Calculated properties

According to PET-MAD (a learned potential, unrelaxed), wide sample 4 of the Si/amorphous Ti0.50Si0.50 interface with Se in place of Si at site 4 of layer 1 (surrounded by 3 Ti and 2 Si) has a ΔE_seg (bulk reference) of -1.74 eV.